DFT results

HSE06//r²SCAN+rVV10 gives the removal of one surface atom as SiH4(g) on Si(111) terminated with 1 ML H (one per top Si atom) and carrying an extra 3.5 H/nm² (1.15 nm² cell) (remark: not checked against measurements; a rebuilt layer, which a real surface needn't reach; an upper bound) an energy cost of removal at the easiest site found, with any ligands abstracted from the surface of 1.27 eV.
rev-vdW-DF2//r²SCAN+rVV10 gives the removal of one surface atom as PtBr2(g) on initially bare Pt(111), after adsorbing 7.5 Br per nm² (0.80 nm² cell) (remark: not checked against measurements; a rebuilt layer, which a real surface needn't reach; an upper bound) an energy cost of removal at the easiest site found, with any ligands abstracted from the surface of 3.34 eV.
RPBE//r²SCAN+rVV10 gives the removal of one surface atom as ZnBr2(g) on InGaZnO4 (amorphous, initially bare) after HBr adsorption to a surface coverage of 7.7 per square nanometer (1.16 nm² cell) (remark: not checked against measurements; a rebuilt layer, which a real surface needn't reach; an upper bound; one patch of a glass that a learned potential made) an energy cost of removal at the easiest site found, with any ligands abstracted from the surface of 0.63 eV.
r²SCAN+rVV10 gives the removal of one surface atom as SiCl(g) on Si0.5Ge0.5(100)-(2×1), with one Cl on each dimer atom, after adsorbing 6.5 O per nm² (1.23 nm² cell) (remark: not checked against measurements; a rebuilt layer, which a real surface needn't reach; an upper bound; one random arrangement of the alloy) an energy cost of removal at the easiest site found, with any ligands abstracted from the surface of 5.14 eV.
RPBE//r²SCAN+rVV10 gives the removal of one surface atom as Ag(g) on bare Ag(100) following chlorine adsorption, 18.1 × 10¹⁴ cm⁻² Cl added (1.33 nm² cell) (remark: not checked against measurements; a rebuilt layer, which a real surface needn't reach; an upper bound) an energy cost of removal at the easiest site found, with any ligands abstracted from the surface of 2.55 eV.
rev-vdW-DF2//r²SCAN+rVV10 predicts that the removal of one surface atom as H2O(g) on initially bare amorphous HfO2, after adsorbing 7.5 HF per nm² (1.20 nm² cell) (remark: not checked against measurements; a rebuilt layer, which a real surface needn't reach; an upper bound; one patch of a glass that a learned potential made) has an energy cost of removal at the easiest site found, with any ligands abstracted from the surface of 1.16 eV.
r²SCAN+rVV10 gives the removal of one surface atom as GeI(g) on H-terminated Ge(111) surface, one H atop each top Ge atom, after I substitution of 2.4 H nm⁻² (1.25 nm² cell) (remark: not checked against measurements; an upper bound) an energy cost of removal at the easiest site found, with any ligands abstracted from the surface of 5.13 eV.
rev-vdW-DF2//r²SCAN+rVV10 predicts that the removal of one surface atom as WO2(g) on bare W(110) following oxygen adsorption, 3.5 × 10¹⁴ cm⁻² O added (0.85 nm² cell) (remark: not checked against measurements; an upper bound) has an energy cost of removal at the easiest site found, with any ligands abstracted from the surface of 10.09 eV.
r²SCAN+rVV10 predicts that the removal of one surface atom as CF4(g) on initially unpassivated, dimerized diamond (100) in the symmetric (2×1) structure, after adsorbing 7.9 fluorine atoms per nm² (1.01 nm² cell) (remark: not checked against measurements; an upper bound; r2SCAN+rVV10's magnetism here may be an artefact) has an energy cost of removal at the easiest site found, with any ligands abstracted from the surface of 8.49 eV.
RPBE//r²SCAN+rVV10 gives the removal of one surface atom as InF3(g) on initially bare bixbyite In2O3(111), after replacing 10.1 O per nm² by 2 F each (1.78 nm² cell) (remark: not checked against measurements; a rebuilt layer, which a real surface needn't reach; an upper bound) an energy cost of removal at the easiest site found, with any ligands abstracted from the surface of 0.56 eV.
RPBE//r²SCAN+rVV10 gives the removal of one surface atom as NiF2(g) on initially bare NiAl(110), after adsorbing 13.0 F per nm² (0.92 nm² cell) (remark: not checked against measurements; a rebuilt layer, which a real surface needn't reach; an upper bound) an energy cost of removal at the easiest site found, with any ligands abstracted from the surface of 5.70 eV.
HSE06//r²SCAN+rVV10 gives the removal of one surface atom as TiF4(g) on anatase TiO2(101), initially without adsorbates, modified by swapping 1.7 O per square nanometre for 2 F apiece (1.16 nm² cell) (remark: not checked against measurements; an upper bound) an energy cost of removal at the easiest site found, with any ligands abstracted from the surface of 4.82 eV.
rev-vdW-DF2//r²SCAN+rVV10 gives the removal of one surface atom as CuCl(g) on bare Cu(110) following chlorine adsorption, 8.4 × 10¹⁴ cm⁻² Cl added (0.72 nm² cell) (remark: not checked against measurements; an upper bound) an energy cost of removal at the easiest site found, with any ligands abstracted from the surface of 2.97 eV.
rev-vdW-DF2//r²SCAN+rVV10 predicts that the removal of one surface atom as InF3(g) on HF/InP(110) (8.2 molecules nm⁻² adsorbed on the clean surface) (1.47 nm² cell) (remark: not checked against measurements; a rebuilt layer, which a real surface needn't reach; an upper bound) has an energy cost of removal at the easiest site found, with any ligands abstracted from the surface of 3.38 eV.
rev-vdW-DF2//r²SCAN+rVV10 predicts that the removal of one surface atom as H2O(g) on initially bare MgO(100), after adsorbing 8.5 HBr per nm² (1.41 nm² cell) (remark: not checked against measurements; a rebuilt layer, which a real surface needn't reach; an upper bound) has an energy cost of removal at the easiest site found, with any ligands abstracted from the surface of 2.16 eV.
HSE06//r²SCAN+rVV10 predicts that the removal of one surface atom as AlF3(g) on F-containing a-Al2O3 with 1.8 HF/nm² adsorbed (rearranged structure) (1.11 nm² cell) (remark: not checked against measurements; a rebuilt layer, which a real surface needn't reach; an upper bound; one patch of a glass that a learned potential made) has an energy cost of removal at the easiest site found, with any ligands abstracted from the surface of 2.62 eV.
r²SCAN+rVV10 gives the removal of one surface atom as SiCl4(g) on rearranged model of OH-containing a-SiO2 with HCl adsorbed at an areal density of 5.5 nm⁻² (1.45 nm² cell) (remark: not checked against measurements; a rebuilt layer, which a real surface needn't reach; an upper bound; one patch of a glass that a learned potential made) an energy cost of removal at the easiest site found, with any ligands abstracted from the surface of 2.26 eV.
rev-vdW-DF2//r²SCAN+rVV10 gives the removal of one surface atom as Ti(g) on O-substituted TiN(100) (8.4 N per nm² replaced, starting from the bare surface) (0.71 nm² cell) (remark: not checked against measurements; an upper bound) an energy cost of removal at the easiest site found, with any ligands abstracted from the surface of 6.81 eV.
rev-vdW-DF2//r²SCAN+rVV10 gives the removal of one surface atom as RuO4(g) on bare Ru(10-10) following oxygen adsorption, 13.1 × 10¹⁴ cm⁻² O added (0.92 nm² cell) (remark: not checked against measurements; an upper bound; r2SCAN+rVV10's magnetism here may be an artefact) an energy cost of removal at the easiest site found, with any ligands abstracted from the surface of 5.84 eV.
rev-vdW-DF2//r²SCAN+rVV10 predicts that the removal of one surface atom as AlI(g) on initially bare Al(111), after adsorbing 3.6 I per nm² (0.83 nm² cell) (remark: not checked against measurements; an upper bound) has an energy cost of removal at the easiest site found, with any ligands abstracted from the surface of 2.35 eV.
HSE06//r²SCAN+rVV10 predicts that the removal of one surface atom as H2O(g) on hydroxylated wurtzite ZnO(0001), with 5.6 bridging OH per nm², after adsorbing 0.9 HF per nm² (1.08 nm² cell) (remark: not checked against measurements; a rebuilt layer, which a real surface needn't reach; an upper bound; the polar slab has an unscreened field) has an energy cost of removal at the easiest site found, with any ligands abstracted from the surface of 1.18 eV.
r²SCAN+rVV10 predicts that the removal of one surface atom as MoOCl4(g) on Mo(110), with half a layer of O in threefold hollows (2×1), after adsorbing 10.7 Cl per nm² (1.12 nm² cell) (remark: not checked against measurements; a rebuilt layer, which a real surface needn't reach; an upper bound) has an energy cost of removal at the easiest site found, with any ligands abstracted from the surface of 2.63 eV.
rev-vdW-DF2//r²SCAN+rVV10 predicts that the removal of one surface atom as H2O(g) on hydroxylated rutile SnO2(110), with 4.7 terminal OH and 4.7 bridging OH per nm², after adsorbing 0.8 HCl per nm² (1.29 nm² cell) (remark: not checked against measurements; an upper bound; sensitive to the slab's thickness) has an energy cost of removal at the easiest site found, with any ligands abstracted from the surface of 0.60 eV.
HSE06//r²SCAN+rVV10 predicts that the removal of one surface atom as H2O(g) on rearranged model of OH-containing a-Ta2O5 with HF adsorbed at an areal density of 6.3 nm⁻² (1.27 nm² cell) (remark: not checked against measurements; a rebuilt layer, which a real surface needn't reach; an upper bound; one patch of a glass that a learned potential made) has an energy cost of removal at the easiest site found, with any ligands abstracted from the surface of 0.67 eV.
RPBE//r²SCAN+rVV10 predicts that the removal of one surface atom as SiBr4(g) on initially clean NiSi(010) (Pnma setting, b the shortest axis) after adsorption of 14.2 Br/nm² (1.13 nm² cell) (remark: not checked against measurements; a rebuilt layer, which a real surface needn't reach; an upper bound; the starting surface has a lower form) has an energy cost of removal at the easiest site found, with any ligands abstracted from the surface of -1.78 eV.
r²SCAN+rVV10 gives the removal of one surface atom as MoO3(g) on O-substituted monolayer MoS2 (11.5 S replaced per nm², 2 O per replaced S) (1.40 nm² cell) (remark: not checked against measurements; a rebuilt layer, which a real surface needn't reach; an upper bound) an energy cost of removal at the easiest site found, with any ligands abstracted from the surface of 6.06 eV.